First-principles data

| formula | space group | system | functional | work function [eV] |
|---|---|---|---|---|
| tetragonal MoNb2 | I4/mmm, No. 139 | (213) slab | r2SCAN meta-GGA | 3.81 |
| monoclinic Zr2Hf2N3 | C2/m, No. 12 | (201) slab | r²SCAN+rVV10 | 3.50 |
| orthorhombic OsMo2B2 | Pnnm, No. 58 | (110) slab | r2SCAN meta-GGA | 4.67 |
| cubic PtSbTe | P213, No. 198 | (210) slab | r2SCAN meta-GGA | 4.59 |